When a (0001) thin film of Mg3Bi2 (about 14 Å thick, with Sb for the outermost Bi) is calculated with HSE12s, the ionization potential is 5.7 eV.
We ran HSE06+D3 on a sheet of AlIn2Se3 [P1] (1 layer) and found that its ionization potential is 6.5 eV.
When a (001)-oriented surface of KGaH2 [Cmcm] (18.0 Å film) is calculated with HSE06, the ionization potential is 2.8 eV.
We ran sX-LDA on a free-standing 2D crystal of BiSeBr (remark: doubtful) and found that its ionization potential is 6.8 eV.
When a (0001)-oriented surface of AmCl3 [P6_3/m] (8.2 Å film) is calculated with MVS, the ionization potential is 6.8 eV.
When a (100)-oriented surface of Tl3SeF [P2_1/m] (15.2 Å film) is calculated with LAK, the ionization potential is 3.9 eV.
We ran PBEsol on a (001)-oriented surface of KLiCu2Cl4 [I222] (12.0 Å film) and found that its ionization potential is 5.3 eV.
We ran BEEF-vdW on the (010) surface of KCNSe [P21/c] (3.7 Å film) and found that its ionization potential is 5.4 eV.
When a (110)-oriented surface of Pb4SnSe5 [C2/m] (8.1 Å film) is calculated with HISS+SOC, the ionization potential is 5.2 eV.
We ran BEEF-vdW on the (11-20) surface of InBSb2 [P3m1] (8.1 Å film) and found that its ionization potential is 4.7 eV.
When a (010)-oriented surface of Y2Zr2O7 [C2/m] (14.1 Å film) is calculated with LDA, the ionization potential is 6.0 eV.
When a (001)-oriented surface of Na2TiO3 [C2/c] (10.0 Å film) is calculated with LAK, the ionization potential is 5.4 eV.
We ran HSE06 on a (010)-oriented surface of YbBr2 [Pnnm] (13.5 Å film) (remark: 4f levels left out) and found that its ionization potential is 8.2 eV.
When a (010)-oriented surface of NaLiZnSe2 [C2/m] (6.1 Å film) is calculated with HSE06, the ionization potential is 5.2 eV.
We ran HSE06 on a (010)-oriented surface of BeGeN2 [Pna2_1] (11.8 Å film) and found that its ionization potential is 6.8 eV.
When the (100) surface of BaSrW2O8 [I-4m2] (3.9 Å film) is calculated with HSE06, the ionization potential is 8.1 eV.
When a (11-20)-oriented surface of SnGeSeTe [R3m] (8.4 Å film) is calculated with PBEsol, the ionization potential is 4.7 eV.
When a (11-20)-oriented surface of RbLi2AcBi2 [P-3m1] (4.9 Å film) is calculated with HSE03, the ionization potential is 3.4 eV.
We ran r2SCAN+D3(BJ) on a sheet of ZrSn2S6 [P-31m] (3 layers) and found that its ionization potential is 6.9 eV.
When a (100)-oriented surface of Si2CSn [Fmm2] (5.5 Å film) is calculated with LDA, the ionization potential is 5.0 eV.
When the (110) surface of PdTl2F6 [Fm-3m] (6.0 Å film) is calculated with HSE03, the ionization potential is 8.3 eV.
When a (110)-oriented surface of Cs2RbGaF6 [Fm-3m] (6.5 Å film) is calculated with rev-vdW-DF2, the ionization potential is 6.7 eV.
We ran HSE06 on the (100) surface of BeZnS2 [Pna21] (15.5 Å film) and found that its ionization potential is 6.9 eV.
We ran HSE06 on a (100)-oriented surface of CsO2Cl [Cmcm] (6.5 Å film) and found that its ionization potential is 5.7 eV.